Simulation summary

At the DFT-PBE level, InPd$_2$Zr$_2$ (P4$_2$/mnm) shows a computed VBM–CBM gap of 0.00 eV.
At the r2SCAN+U level, RuCrSr$_2$O$_6$ (Fm-3m) shows a computed VBM–CBM gap of 0.96 eV.
According to r2SCANh, TlBrO$_3$ (R3m) has a computed VBM–CBM gap of 4.82 eV.
At the DFT-HSE06 level, ZrSc$_2$Cl$_4$ (Cm) shows a computed VBM–CBM gap of 0.88 eV.
According to DFT-r2SCAN, Mo$_2$SrO$_7$ (C2) has a computed VBM–CBM gap of 4.39 eV.
According to DD-r2SCANH with spin-orbit coupling, 2H-CuYO$_2$ has a computed VBM–CBM gap of 4.56 eV. Experiment gives CuYO2 (phase not stated) an optical gap of 3.5 eV.
According to DFT-HSE06, Co$_2$KF$_6$ (F-43m) has a computed VBM–CBM gap of 2.21 eV.
According to DFT-r2SCAN, TlLa$_3$Ge (P6$_3$/mmc) has a computed VBM–CBM gap of 0.00 eV.
At the DFT-HSE06 level, TiHf$_2$S$_6$ (P-31m) shows a computed VBM–CBM gap of 1.47 eV.
At the DFT-HSE06 level, CdPbSe$_2$ (R-3m) shows a computed VBM–CBM gap of 0.92 eV.
At the DFT-r2SCAN level, RhBaSb (P2$_1$3) shows a computed VBM–CBM gap of 0.00 eV.
At the DFT-HSE06 level, AuTeBr$_7$ (P-1) shows a computed VBM–CBM gap of 1.72 eV.